DFT results

[r2SCAN] ScTi3Ag4 (I4mm, No. 107), constrained to the Zr3ScAg4 lattice: frequency of the lowest Γ-point optical mode (negative values denote imaginary frequencies) = 54.93 1/cm